Computed values

Rh3Pd (P4/mmm) | r²SCAN | calculated band-gap energy: 0.00 eV
Mg5Se4S (R-3m, #166) | r2SCAN+rVV10 | calculated band-gap energy: 2.51 eV